In4GaPAs4 (R3m), +4.5% biaxial strain in the (0001) plane | HISS | cell volume per atom 28 Å^3/atom